formula; symmetry; system; method; electronic DOS in a window of about ±0.4 eV centered on the Fermi energy [states/eV per atom]
Pd6Sb2P; P31m, No. 157; neutral antimony-on-palladium antisite (Sb_Pd) (12-fold site), 27-atom cell; OFR2; 0.439